Simulation summary

| crystal | symmetry | method | remark | highest zone-center phonon [cm-1] |
|---|---|---|---|---|
| PtSn4S10 | C2/m, #12 | SevenNet-0+D3(BJ) (machine-learned potential) | without LO-TO splitting | 324 |
| Bi3InTe4 | I4/mmm, #139 | SevenNet-l3i5 (machine-learned potential) | without LO-TO splitting | 90 |
| HfScTe4 | P2/m, #10 | rVV10 | without LO-TO splitting | 216 |
| TlKCl2 | R3m, #160 | SevenNet-l3i5 (machine-learned potential) | without LO-TO splitting | 151 |
| ordered AlP0.4As0.4Sb0.2 | R3m, #160 | SevenNet-l3i5 (machine-learned potential) | without LO-TO splitting | 409 |
| Pd7ZrAs2 | I4/mmm, #139 | PET-OMat-S (machine-learned potential) | without LO-TO splitting | 204 |
| MnY2AsO8 | I-4m2, #119 | PBEsol | without LO-TO splitting | 865 |
| Fe4Pt2Pd3 | C2/m | EAM (force field) | without LO-TO splitting | 236 |
| Ni4Co | R-3m, #166 | SevenNet-0 (machine-learned potential) | without LO-TO splitting | 297 |
| Al3Sc2La | P4/mmm, #123 | MACE-MPA-0 (machine-learned potential) | without LO-TO splitting | 262 |
| NbSiSe | P4/nmm, #129 | rVV10 | without LO-TO splitting | 433 |
| Rh3MgCa2 | P63/mmc, #194 | PBEsol | without LO-TO splitting | 328 |
| ordered Sr0.5Ca0.5AuGa | P-3m1, #164 | PBEsol | without LO-TO splitting | 208 |
| HgSn3SbAs | P21/m | PBEsol | without LO-TO splitting | 146 |
| MoTi3C3 | Cmcm, #63 | PBEsol | without LO-TO splitting | 721 |
| Ga3Ag3Mg | R-3, #148 | PET-OMat-S (machine-learned potential) | without LO-TO splitting | 256 |